{"formula": "CsCl-type GdZn", "xc": "CHGNet 0.3.0 (machine-learned potential)", "remark": "without LO-TO splitting", "highest zone-center phonon [cm-1]": 94}